Computed values

HSE predicts that ScMo2Si2 (P4/mbm, #127) has a V/N of 15 Å3/atom.

optB86b-vdW gives W2Au3Zn (P4/mmm) an electronic density of states near the Fermi level (within about 0.2 eV) of 0.598 states/eV per atom.

optPBE-vdW gives Ba4Tl3InP4 (Cm) a V/N of 33 Å3/atom.

GGA-PBEsol gives TaCr2 (Fd-3m) a VRH Poisson's ratio of 0.357, a vL (polycrystal) of 5.641 km s⁻¹, a vt (polycrystal) of 2.659 km s⁻¹ and a θD^el of 375.0 K.

PBEsol+SOC gives ZrWCoSi2 (I-4m2, #119) an electronic density of states near the Fermi level (within about 0.2 eV) of 0.878 states/eV per atom, a maximum local spin moment of 0.928 Bohr magnetons and a maximum absolute m_orb over all atomic sites of 0.039 Bohr magnetons.

HSE gives Ta2NbWS6 (R3, #146) a calculated band-gap energy of 0.0 eV.

SevenNet-l3i5 (machine-learned potential) gives Cs2Ni4Se3S (Amm2) (remark: doubtful: it relaxed to a cell whose proportions differ from the given one's by over 8%) a formation enthalpy of -0.6 eV atom⁻¹.

Hartree-Fock gives MgHgZnSe3 (P3m1, #156) ((11-20) in-plane biaxial strain of -3%) a lowest zone-center optical phonon frequency (negative if imaginary) of 35.85 cm^-1.

PET-OMat-S (machine-learned potential) predicts that CaPb4Se4S (I4/m) has a compression modulus of 48 GPa.

PET-OMAD-S (machine-learned potential) gives Rb2SiH6 (Fm-3m, #225) a G_VRH of 9.85 GPa, a modulus of elasticity (Hill average) of 24.80 GPa, a C11 of 29.15 GPa, a C12 of 11.09 GPa, a C44 of 10.44 GPa and a VRH Poisson's ratio of 0.258.

GGA-PBEsol predicts that In4BiSb3 (P-43m, #215) has a V/N of 35 Å3/atom.

GGA-PBEsol gives TiRu2P2 (I4/mmm, #139) a V/N of 14 Å3/atom.